Computed values

According to transition-state theory on rev-vdW-DF2//r²SCAN+rVV10, triethylaluminium adsorbed on a full inhibitor layer of aniline (bound by aniline → C6H6N* + ½ H2; 1.9 per nm²), less one molecule per cell, on Ru(0001) (clean surface) (1.57 nm² cell, gas at 10 Pa) (remark: not checked against measurements; with estimated vibrations) has a log10 of the equilibrium fractional coverage by the intact molecule, ignoring reactions (250 °C) of 0.0.
At the r²SCAN+rVV10//rev-vdW-DF2 level, acac loss from adsorbed SiClOC(CH3)(CHC(CH3)(O)), giving acac* + SiCl*, on Co/Si-terminated CoSi2(110) (acac: acetylacetonate) (remark: the same calculation in rev-vdW-DF2 missed its lab check) shows an activation barrier from the adsorbed reactant of 0.75 eV.
At the r²SCAN level, a Ga atom (bonded to 4 O; 3.29 Å from the defect) at interstitial H (charge +1; as a hydroxyl; nearest metals In at 2.6 Å, In at 2.7 Å, In at 2.8 Å, In at 2.9 Å and In at 3.0 Å) in In-Ga-O in the amorphous phase (In:Ga at. ratio 3:1) (remark: not checked against measurements; a learned potential made the glass; includes a lasting rearrangement of the glass; without the cell's charged background, about 0.2 eV higher per unit of positive charge; with the core hole its sign may differ) shows an initial-state Ga 1s binding-energy shift (relative to its element's mean in the defect-free film) of 0.13 eV and an initial-state Ga 1s binding-energy shift (relative to the same atom without the defect) of 0.09 eV.
At the transition-state theory on RPBE//r²SCAN+rVV10 level, the reaction GeCl2(g) + Cl* → GeCl3* (insertion in a surface bond) at a surface Si atom on Cl-covered Si(001)-2×1 (2.36 nm² cell) (remark: not checked against measurements) shows a log10 of the rate of crossing the barrier in s⁻¹ (from the gas at 1 Torr, per free site, 400 °C) of -11.4, a log10 of the rate of crossing the barrier in s⁻¹ (from the gas at 1 Torr, per free site, 600 °C) of -8.5, a log10 of the rate of crossing the barrier in s⁻¹ (from the gas at 1 Torr, per free site, 800 °C) of -6.6 and a log10 of the rate of crossing the barrier in s⁻¹ (from the gas at 1 Torr, per free site, 1000 °C) of -5.3.
According to PBEsol + Boltzmann transport, bcc Mo(110) roughened by a compact island of about half a monolayer of its own atoms (112 Å² surface cell) (remark: the same calculation in r2SCAN missed its lab check) has a diffuseness 1 - p of electron scattering (share of drift momentum lost, 0 if specular) of 0.789, an added resistivity times thickness per surface of a thick film (averaged over current directions) of 8.09 μΩ cm nm, an added resistivity times thickness per surface of a thick film (current along [001]) of 9.26 μΩ cm nm and an added resistivity times thickness per surface of a thick film (current along [1-10]) of 6.90 μΩ cm nm.
At the PBEsol (partly with r²SCAN force constants) + T-matrix and Boltzmann transport level, Ga at the Ge position in zinc-blende Ge0.5Si0.5 (space group F-43m, cubic) (ordered model, charge -1, no free-carrier scattering, 1e20 defects/cm³) (remark: the same calculation in r2SCAN missed its lab check on dopants that give free carriers; the real, disordered material conducts heat much less well) shows a mean phonon-defect scattering rate from the force-constant change alone (0.5 THz) of 0.0013 ns⁻¹, a mean phonon-defect scattering rate from the force-constant change alone (1 THz) of 0.021 ns⁻¹, a mean phonon-defect scattering rate from the force-constant change alone (1.5 THz) of 0.12 ns⁻¹, a mean phonon-defect scattering rate from the force-constant change alone (2 THz) of 1.1 ns⁻¹, a mean phonon-defect scattering rate from the force-constant change alone (3 THz) of 15 ns⁻¹ and a mean phonon-defect scattering rate from the force-constant change alone (4 THz) of 14 ns⁻¹.
According to PBEsol ΔSCF on r²SCAN+rVV10 geometries, a Ti atom (bonded to 4 N, and to O of the surface) of intact adsorbed Ti(NMe2)4 on bare amorphous InGaZnO4 (coverage 0.86 per nm²) (remark: its lab check passed, but had no case like this; one small patch, and a learned potential made the glass; its calibration, in a metal, may not carry over; at best metastable, as a reacted form is lower; less sure for a transition metal in a compound) has a core-level Ti 2p3/2 binding energy (from the vacuum level of the adsorbate-free surface, calibrated to one measured line) of 461.73 eV.
According to HSE06 + one-dimensional multiphonon theory, Mg on Hf's site in monoclinic HfO2 (space group P21/c) (net spin 1 μB at charge +1 and 0 μB at charge 0) (remark: the same atoms are lower as another defect; the host also self-traps holes; from an extrapolated curve; near or past the s-wave limit, so it only shows fast capture; such values missed their lab check badly, and real capture can be far faster) has a direct multiphonon capture cross-section at 300 K (hole capture at charge 0) of 5.7e-14 cm², a direct multiphonon capture cross-section at 150 K (hole capture at charge 0) of 6.9e-14 cm², a direct multiphonon capture cross-section at 450 K (hole capture at charge 0) of 5.3e-14 cm², a direct multiphonon capture coefficient at 300 K (hole capture at charge 0) of 3.8e-07 cm³/s and an activation energy of the capture cross-section near 300 K (hole capture at charge 0) of -0.01 eV.
At the optB88-vdW//r²SCAN+rVV10 level, the reaction HfCp(NMe2)3 → C11H22HfN3* + H* (by C-H scission; HfCp(NMe2)3 = (cyclopentadienyl)tris(dimethylamido)hafnium) at a full inhibitor layer of ethanethiol (bound by EtSH → C2H5S* + ½ H2; 6.1 per nm²), less one molecule per cell, on bare Cu(111) (1.48 nm² cell) (remark: not checked against measurements; a product has no bond to the surface, and might desorb; the inhibitors move aside, over an unknown barrier) shows a reaction energy (from the separated reactants to the adsorbed products) of 0.04 eV.
At the r²SCAN level, K (space group Cmcm) (r2SCAN structure, axes a < b < c) (remark: in the main functional it relaxed into a higher symmetry) shows a mean Fermi velocity of 8.43 ×10⁵ m/s.
According to r²SCAN, diffusion of Te along the Σ9 (221)[1-10] symmetric tilt grain boundary of fcc Ag (remark: this method missed its lab check) has a migration barrier of the pair of substitutional Te and a vacancy on Ag sites (along [1-10]) of 0.44 eV and a migration barrier of the pair of substitutional Te and a vacancy on Ag sites (along [11-4]) of 0.52 eV.
At the B2GP-PLYP-D3(BJ)//ωB97X-D3(BJ) level, the gas-phase dissociation ZnCl2(PH3) → ZnCl(PH3) + Cl (remark: not checked against measurements) shows a bond dissociation energy at 0 K of 4.50 eV.